First-principles data

Calculations on nickel at the palladium position (NiPd) in intermetallic PdGa5 (I4/mcm, No. 140) (site fraction 1/4) with GGA-PBEsol (remark: doubtful) yield a substitutional energy of 0.47 eV.

With PBE+D3(BJ), we obtain for molybdenum at the tungsten position (MoW) in niobium tungsten selenide (NbWSe4) (P-3m1, No. 164) (site fraction 1/6) a substitutional energy of -0.39 eV.

Calculations on Ni substituting for Ag in AgIn3 (P63/mmc) (1 in 6) with r²SCAN yield a substitutional energy of 0.31 eV.

With r2SCAN+SOC, we obtain for Ti substituting for Hf in Hf2Au (I4/mmm) (under -0.75% of biaxial strain in the (001) plane, 1 in 18) (remark: doubtful: it includes the strain energy of another functional's geometry) a substitutional energy of 0.21 eV.

With MACE-MPA-0+D3(BJ) (machine-learned potential), we obtain for carbon at the nitrogen position (CN) (next to 3 Al and 1 In) in ordered In0.5Al0.5N (P3m1, No. 156) (site fraction 1/18) a substitutional energy of 3.09 eV.

Calculations on phosphorus at the oxygen position (PO) (next to 3 Cd and 1 Sn) in inverse spinel SnCd2O4 (Imma, No. 74) (site fraction 1/16) with SevenNet-0 (machine-learned potential) yield a substitutional energy of 4.09 eV.

With DFT-LDA, we obtain for zirconium at the yttrium position (ZrY) in yttrium aluminum oxide (YAlO3) (Imma, No. 74) (site fraction 1/8) (remark: doubtful: it includes the strain energy of another functional's geometry) a substitutional energy of 3.15 eV.

With r²SCAN, we obtain for boron at the carbon position (BC) (site 2 of 3) in zirconium tungsten carbide (Zr2W2C3) (R3m, No. 160) (site fraction 1/12) a substitutional energy of 0.12 eV.